SnPt7Si2(114) surface (I4/mmm) / r2SCAN meta-GGA / E_vac − EF 5.16 eV